Simulation summary

Task: estimate the r²SCAN result for Pd at the Σ17 (530)[001] symmetric tilt grain boundary in bcc Mo (substituting on the most compressed Mo site, one solute atom per 0.87 nm²) (remark: this method missed its lab check).
Answer: segregation energy from a substitutional site in bulk Mo (negative if bound) -0.79 eV